Simulation summary

With r²SCAN+rVV10, we obtain for the reaction Al* + 3 F* + NH3(g) → AlF3(NH3)(g) at the added Al atom (originally bonded to 5 F) on α-AlF3(01-12) with one added AlF3 unit (1.92 nm² cell) (remark: not checked against measurements) an overall reaction energy, normalized per atom removed of 1.64 eV.

Calculations on the reaction Hf* + 4 F* + 2 SiI4(g) → Hf vacancy + HfF2I2(g) + 2 SiFI3(g) at a top Hf atom (originally bonded to 6 F) on glassy HfF₄ (1.39 nm² cell) with RPBE//r²SCAN+rVV10 (remark: r2SCAN+rVV10 missed its lab check on which materials etch; one site of one small amorphous model) yield an overall reaction energy, normalized per atom removed of 0.46 eV.